BaAg3In intermetallic in #107, (100) surface plane, 10.0 Å thick film; DFT-PBEsol; specific surface energy 0.70 J m⁻²
PtCuAl in P-3m1, (11-20) surface, 4.2 Å film; hybrid DFT (HSE06); calculated Eg 0.00 eV
titanium hafnium niobium carbide (TiHf2NbC4) in #160; DFT-PBEsol; calculated Eg 0.00 eV
L12 MnNi3, (311) surface plane, 5.3 Å thick film; DFT (r2SCAN); DOS near EF (about ±0.2 eV) 0.678 states/eV per atom; degree of spin polarisation around EF -55.09 %; largest atomic spin magnetic moment 4.088 μ_B
Y2ZnAl3 intermetallic in #69, neutral point defect V_Zn, 36-atom host supercell; SOGGA; DOS near EF (about ±0.4 eV) 0.544 states/eV per atom
Mo3Ga3B in Imm2; DFT (r2SCAN); mean Ga–neighbor distance (2 nearest neighbors) 2.307 angstrom
Mo3Co3Al2 intermetallic in #155; MACE-MPA-0 (machine-learned potential); formation energy from the elements -0.09 eV atom⁻¹
Ca3CuN2O in #123, (110) surface plane, 7.4 Å thick film; DFT (r2SCAN); DOS near EF (about ±0.2 eV) 0.610 states/eV per atom
Hf6O in R-3, neutral Hf vacancy, 28-atom cell; hybrid DFT (HSE06); DOS near EF (about ±0.4 eV) 0.448 states/eV per atom
Au2Zn2In intermetallic in #139, neutral point defect Zn_In, 25-atom host supercell; hybrid DFT (HSE06); DOS near EF (about ±0.4 eV) 0.285 states/eV per atom
copper aluminum silicide (Cu5Al2Si) in #139, (100) surface plane, 3.8 Å thick film; hybrid DFT (HSE06); DOS near EF (about ±0.2 eV) 0.381 states/eV per atom
rubidium manganese bromide (Rb3Mn2Br7) in #139; mTASK (remark: not the ground state); largest atomic spin magnetic moment 4.684 μ_B